DFT results

rev-vdW-DF2//r2SCAN+rVV10 run on TiN (100), bare, bis(ethylcyclopentadienyl)ruthenium adsorbed on a full inhibitor layer of butylamine (bound by BuNH2 → C4H10N* + ½ H2; 5.6 per nm²), in-plane cell area 1.78 nm² (remark: not checked against measurements; its electronic state is in doubt) finished: non-dissociative adsorption energy (negative if bound) = -0.42 eV
RPBE//rev-vdW-DF2 run on (C5H5)Al(CH3CH(CH2)CH3)(a) → Al(CH3CH(CH2)CH3)(a) + C5H5(a) over Al/Ir-terminated IrAl(110) (remark: the saddle is mainly another motion than the bond's breaking) finished: activation energy from the adsorbed reactant = 0.74 eV